Simulation summary

Crystal & Case & Theory & Remark & C_Q(¹⁷O) [MHz] \\
\hline
amorphous In-Ga-Zn-O (In:Ga:Zn = 10:1:1) & O atom (bonded to 2 In and 1 Ga; 3.65 Å from the defect) at an O vacancy (charge +2; the missing O was bonded to 3 In; nearest metals In at 1.7 Å, In at 2.3 Å, In at 2.4 Å, In at 3.1 Å and In at 3.3 Å) & LAK on r²SCAN geometries & such values missed their lab check; a learned potential made the glass; includes a lasting rearrangement of the glass; the sign means little, as η is near 1 & 4.44 \\